First-principles data

[r2SCAN] regular O atom (as a self-trapping site) near the interface of amorphous Al2O3 on amorphous InGaZn4O7, a-InGaZn4O7 side, 5.6 Å from interface 1, local coordination 1 In + 2 Zn (remark: one site in one model; shallow levels aren't counted): charge state stable throughout the band gap of amorphous InGaZn4O7 = 0.00 e
[HISS] substitutional Si on an Hf site near the amorphous HfO2/amorphous InGaZn4O7 interface, at a depth of 1.2 Å in amorphous HfO2 from interface 1, 5-fold coordinated by O (remark: one site in one model; shallow levels aren't counted; includes a wider rearrangement of the stack): charge state stable throughout the band gap of amorphous InGaZn4O7 = 0.00 e